W2S3Se in P-6m2, 20% unlike-species pairs, P-6m2 ordering by GFN1-xTB (tight binding) (remark: doubtful: it relaxed to a cell whose proportions differ from the given one's by over 8%) => energy relative to the P-3m1 ordering with 20% unlike pairs 0.847 meV/atom